DFT results

According to MACE-MPA-0 (machine-learned potential), MgAlIn2 [I-4m2] has a Hill shear modulus of 9.32 GPa, a polycrystalline Young's modulus (Hill) of 26.13 GPa, an elastic modulus C11 of 52.74 GPa, an elastic modulus C12 of 37.25 GPa, an elastic modulus C13 of 38.09 GPa and an elastic modulus C33 of 67.60 GPa.
According to PBEsol, anti-ThCr2Si2-type BiGd₂O₂ (+2% biaxial strain in the (001) plane) has a volume of 20.7 Å^3/atom.